Calculated properties

formula	space group	system	functional	remark	result
HgZnTe2	Pna21, #33	-	HSE06 hybrid DFT	-	a 7.748 Å; lattice parameter b 8.967 Å; c-axis lattice parameter 7.365 Å; calculated density 6.765 g/cm3; average nearest-neighbor distance 2.705 Å; minimum nearest-neighbour distance 2.660 Å
MgPbSe2	R3m	Al substituting for Mg, 1 in 7	r2SCAN meta-GGA	-	a 3.985 Å; c-axis lattice parameter 21.49 Å; average bond length at the dopant site (6 nearest neighbors) 2.629 Å; ΔV/V (per-atom volumes) -1.302 %
Li2O	Fm-3m	Si substituting for O, 1 in 16	r2SCAN meta-GGA	-	a 4.680 Å; average bond length at the dopant site (8 nearest neighbors) 2.339 Å; ΔV/V (per-atom volumes) 7.238 %
Ga3Al2P4As	Cm, #8	-	DFT (PBEsol)	-	a 6.722 Å; lattice parameter b 3.896 Å; c-axis lattice parameter 15.99 Å; calculated density 3.699 g/cm3; average nearest-neighbor distance 2.368 Å; average distance from As to its 4 nearest neighbors 2.417 Å
Ag3SI	R3	As substituting for S, 1 in 7	r2SCAN meta-GGA	-	a 6.975 Å; c-axis lattice parameter 8.426 Å; average bond length at the dopant site (6 nearest neighbors) 2.611 Å; ΔV/V (per-atom volumes) 0.173 %
Ba3In2Ge2	Immm	-	r2SCAN meta-GGA	-	a 4.514 Å; lattice parameter b 5.176 Å; c-axis lattice parameter 20.76 Å; calculated density 5.388 g/cm3; average nearest-neighbor distance 3.109 Å; average distance from In to its 3 nearest neighbors 2.764 Å
UFe8Al4	I4/mmm, #139	cobalt dopant on an iron site (Co_Fe) (site 2 of 2), dopant: Co, 12.5%	DFT (PBEsol)	doubtful	a 8.383 Å; c-axis lattice parameter 4.688 Å; average bond length at the dopant site (10 nearest neighbors) 2.537 Å
Fe2Pt4Ni5	C2/m, #12	-	DFT (PBEsol)	-	a 13.30 Å; lattice parameter b 3.695 Å; c-axis lattice parameter 5.719 Å
CaZn7O8	P3m1, #156	mercury dopant on a zinc site (Hg_Zn) (site 3 of 3), dopant: Hg, 7.14%	r2SCAN meta-GGA	-	a 6.674 Å; c-axis lattice parameter 5.285 Å; average bond length at the dopant site (4 nearest neighbors) 2.239 Å; ΔV/V (per-atom volumes) 2.482 %
Ti3NbAl2N2	P3m1, #156	manganese dopant on a titanium site (Mn_Ti) (site 1 of 3), 1 of 12 replaced	r2SCAN meta-GGA	-	a 2.983 Å; c-axis lattice parameter 13.78 Å; average bond length at the dopant site (3 nearest neighbors) 2.132 Å; ΔV/V (per-atom volumes) -0.320 %
Sr2RhNi3Sb4	P-4m2	-	r2SCAN meta-GGA	-	a 4.531 Å; c-axis lattice parameter 10.24 Å
SbS2	-	tellurium dopant on a sulfur site (Te_S) (next to 1 Sb) in a sheet, 1 of 20 replaced	HSE06 hybrid DFT	doubtful: the cells may differ in a second way, such as a distortion that only some of them made, so their differences needn't come from the stated change	a 4.014 Å; lattice parameter b 14.11 Å; change in the in-plane area per atom 4.738 %